amorphous InGaZnO₄ (a-InGaZnO₄), O atom (bonded to 2 In and 2 Zn; 3.28 Å from the defect) at an O vacancy holding one H (charge +1; as H on metal; the missing O was bonded to 1 In and 3 Zn; nearest metals Zn at 1.9 Å, Zn at 2.0 Å, In at 2.0 Å, Zn at 2.8 Å and Zn at 3.3 Å) by r²SCAN (remark: such values missed their lab check; a learned potential made the glass; includes a lasting rearrangement of the glass) → quadrupole coupling C_Q of ¹⁷O 2.30 MHz, field-gradient asymmetry η 0.85